Simulation summary

Q: What does GGA-PBEsol give for orthorhombic potassium cyanide (space group Pmmn, orthorhombic) (remark: without LO-TO splitting)?
A: The highest Γ-point phonon frequency is 2119 cm^-1.

Q: What does GGA-PBEsol give for Ir2TaTi5 (space group P-4m2, tetragonal) (remark: without LO-TO splitting)?
A: The highest Γ-point phonon frequency is 331 cm^-1.